Simulation summary

## a-InGaZnO (In:Ga:Zn = 3:1:1), O atom (bonded to 2 In, 1 Ga and 1 Zn; 3.15 Å from the defect) at interstitial H (charge +1; as a hydroxyl; nearest metals In at 2.4 Å, In at 2.8 Å, Zn at 2.8 Å, In at 2.8 Å and In at 2.9 Å)
LAK on r2SCAN geometries results
remark: such values missed their lab check; a learned potential made the glass
electric quadrupole coupling constant C_Q of the O-17 nucleus: 2.42 MHz